Computed values

Calculations on an O vacancy with added NH near the interface of amorphous HfO2 on amorphous In2O3 (5.4 Å deep in a-HfO2, measured from interface 1) with r2SCAN meta-GGA (remark: one site in one model; a metastable level in HSE06; the passivant doesn't stay bonded at the defect; includes a wider rearrangement of the stack; an unsure charge correction; its depth differs with its charge; the same calculation in HSE06 missed its lab check) yield a transition level above valence band of amorphous In2O3 (+6/+5) of 0.78 eV, a transition level above valence band of amorphous In2O3 (+5/+4) of 0.30 eV and a transition level above valence band of amorphous In2O3 (+4/+3) of 0.81 eV.